DFT results

Calculations on C4H9NOS2 (P-1, triclinic) with r2SCAN+rVV10 yield an effective mass of holes at an angle of 17° to [111] of 2.4 m_e, an effective mass of holes at an angle of 20° to [1−10] of 5.1 m_e and an effective mass of holes at an angle of 21° to [10−1] of 12 m_e.

With r2SCAN meta-GGA, we obtain for AcAlSeO6 (P312) a hole effective mass m_h* in the (001) plane of 3.0 m_e and a m_h* along c of 3.0 m_e.

Calculations on RbCa2ReN4 (Pmn2_1, orthorhombic) with r2SCAN meta-GGA yield a m_h* along c of 4.5 m_e, a hole effective mass along the a axis of 4.5 m_e and a hole effective mass along the b axis of 24 m_e.

With r2SCAN meta-GGA, we obtain for K3Ba2AmO6 (C2/m, monoclinic) an effective hole mass along a direction 2° from the a axis of 5.3 m_e, a hole effective mass along the b axis of 7.2 m_e and a hole mass 2° off the ab-plane normal of 13 m_e.

With r2SCAN+rVV10, we obtain for Rb5H4At (C2/m, monoclinic) a hole effective mass along the a axis of 1.7 m_e, a hole effective mass along the b axis of 2.8 m_e and a hole effective mass perpendicular to the ab plane of 19 m_e.

With r2SCAN meta-GGA, we obtain for Li3PrAs2 (P-3m1, trigonal) a hole effective mass m_h* in the (001) plane of 1.0 m_e and a m_h* along c of 0.14 m_e.

Calculations on Ca2NbN3 (Cmc2_1, orthorhombic) with r2SCAN meta-GGA yield a m_h* along c of 2.2 m_e, a hole effective mass along the a axis of 4.9 m_e and a hole effective mass along the b axis of 16 m_e.

With r2SCAN+rVV10, we obtain for BaDy2Te4 (Pnma) a hole effective mass along the a axis of 0.24 m_e, a m_h* along c of 0.91 m_e and a hole effective mass along the b axis of 1.6 m_e.

Calculations on Ba2Ni3O8 (C2/m, monoclinic) with r2SCAN+U yield an effective hole mass along a direction 2° from the a axis of 2.2 m_e and a hole effective mass along the b axis of 2.9 m_e.

Calculations on RbGeIBr2 (P2_1/m, monoclinic) with r2SCAN+rVV10 yield an effective hole mass along a direction 13° from the a axis of 3.0 m_e, a hole effective mass along the b axis of 4.2 m_e and a hole mass 13° off the ab-plane normal of 9.4 m_e.

With r2SCAN+rVV10, we obtain for Ba2SnS4 (Pna2_1, orthorhombic) a hole effective mass along the b axis of 1.2 m_e, a m_h* along c of 4.0 m_e and a hole effective mass along the a axis of 7.7 m_e.

Calculations on GeNb2O6 (R3m, rhombohedral) with r2SCAN meta-GGA yield a hole effective mass m_h* in the (001) plane of 10 m_e and a m_h* along c of 4.8 m_e.

Calculations on Pt2GeO6 (C2/m, monoclinic) with r2SCAN+rVV10 yield an effective mass of holes at an angle of 23° to [101] of 0.98 m_e, a hole effective mass along the b axis of 6.1 m_e and an effective mass of holes at an angle of 19° to [10−1] of 13 m_e.

Calculations on RbPmMgBr6 (P-31c, trigonal) with r2SCAN+rVV10 yield a hole effective mass m_h* in the (001) plane of 6.5 m_e and a m_h* along c of 4.9 m_e.

Calculations on RbAlF4 (P4/mbm, tetragonal) with r2SCAN meta-GGA yield a hole effective mass m_h* in the (001) plane of 5.0 m_e and a m_h* along c of 5.7 m_e.

With r2SCAN meta-GGA, we obtain for ferroelectric colemanite (CaB3O4(OH)3·H2O) a hole mass 3° off the c-axis of 7.4 m_e and a hole effective mass along the b axis of 14 m_e.